DFT results

Y3PtZn3Si2 (space group P-62m) by r²SCAN → partial DOS of Y 4d states at EF per eV and Y atom 0.70, partial DOS of Pt 5d states at EF per eV and Pt atom 0.15, partial DOS of Zn 3d states at EF per eV and Zn atom 0.011, partial DOS of Si 3p states at EF per eV and Si atom 0.19
HfTi5 (space group P-62m) by r²SCAN → partial DOS of Hf 5d states at EF per eV and Hf atom 0.42, partial DOS of Ti 3d states at EF per eV and Ti atom 0.88
Ag3In2Sn2 (space group C2/m) by r²SCAN → partial DOS of Ag 4d states at EF per eV and Ag atom 0.054, partial DOS of In 5s states at EF per eV and In atom 0.12, partial DOS of In 5p states at EF per eV and In atom 0.31, partial DOS of Sn 5s states at EF per eV and Sn atom 0.097, partial DOS of Sn 5p states at EF per eV and Sn atom 0.39
YZr11 (space group P6/mmm) by r²SCAN → partial DOS of Y 4d states at EF per eV and Y atom 0.64, partial DOS of Zr 4d states at EF per eV and Zr atom 0.91
YRh4ZnGa2 (space group P4/mmm) by r²SCAN → partial DOS of Y 4d states at EF per eV and Y atom 0.13, partial DOS of Rh 4d states at EF per eV and Rh atom 0.25, partial DOS of Zn 3d states at EF per eV and Zn atom 0.014, partial DOS of Ga 4s states at EF per eV and Ga atom 0.027, partial DOS of Ga 4p states at EF per eV and Ga atom 0.11
Au2PdAl (space group Cmcm) by r²SCAN → partial DOS of Au 5d states at EF per eV and Au atom 0.082, partial DOS of Pd 4d states at EF per eV and Pd atom 0.26, partial DOS of Al 3p states at EF per eV and Al atom 0.35
Pt9Cu2In (space group P4/mmm) by r²SCAN → partial DOS of Pt 5d states at EF per eV and Pt atom 0.85, partial DOS of Cu 3d states at EF per eV and Cu atom 0.27, partial DOS of In 5s states at EF per eV and In atom 0.17, partial DOS of In 5p states at EF per eV and In atom 0.13
AcRuPN (space group P4/nmm) by r²SCAN → partial DOS of Ac 6d states at EF per eV and Ac atom 0.33, partial DOS of Ac 5f states at EF per eV and Ac atom 0.063, partial DOS of Ru 4d states at EF per eV and Ru atom 0.37, partial DOS of P 3p states at EF per eV and P atom 0.076, partial DOS of N 2p states at EF per eV and N atom 0.098
Ni2AsSe3 (space group P-3m1) by r2SCAN+rVV10 → partial DOS of Ni 3d states at EF per eV and Ni atom 0.43, partial DOS of As 4s states at EF per eV and As atom 0.031, partial DOS of As 4p states at EF per eV and As atom 0.74, partial DOS of Se 4p states at EF per eV and Se atom 0.38
TaPt4Zn3 (space group P4/mmm) by r²SCAN → partial DOS of Ta 5d states at EF per eV and Ta atom 0.77, partial DOS of Pt 5d states at EF per eV and Pt atom 0.18, partial DOS of Zn 3d states at EF per eV and Zn atom 0.008
MgZrAu2Zn2 (space group P-3m1) by r²SCAN → partial DOS of Zr 4d states at EF per eV and Zr atom 1.69, partial DOS of Au 5d states at EF per eV and Au atom 0.11, partial DOS of Zn 3d states at EF per eV and Zn atom 0.010
Sc2ZrAs2 (space group P4/mbm) by r²SCAN → partial DOS of Sc 3d states at EF per eV and Sc atom 0.60, partial DOS of Zr 4d states at EF per eV and Zr atom 0.99, partial DOS of As 4s states at EF per eV and As atom 0.004, partial DOS of As 4p states at EF per eV and As atom 0.059